DFT results

Crystal & Symmetry & Theory & Electron mass (in the ab plane) [m_e] & Electron mass (along c) [m_e] \\
\hline
lithium metaniobate & R3m & DFT-r2SCAN & 1.2 & 1.1 \\